We ran r²SCAN on In2PtPd3Ca4 (P1) and found that its average bond length from Pd to its 10 closest atoms is 3.004 Å.